DFT results

Formula; System; Theory; ECN of Ti; Average first-shell bond length of Ti [Å]; ECN of Zr; Average first-shell bond length of Zr [Å]; ECN of O; Average first-shell bond length of O [Å]
antipolar orthorhombic (Pbca) ZrO2 with Ti on 12.5% of the cation sites; clamped to the polar phase's (001) plane at +2% biaxial strain, in its own lowest orientation, one quasi-random Zr28Ti4O64 cell; r2SCAN+rVV10; 6.2; 2.048; 6.8; 2.159; 3.4; 2.138